crystal	symmetry	functional	remark	energy of mixing from KS and KSe in the P63/mmc structure [meV/atom]
K4 S1 Se3	P3m1	hybrid DFT (HSE06)	doubtful: it includes the strain energy of another functional's geometry	6.151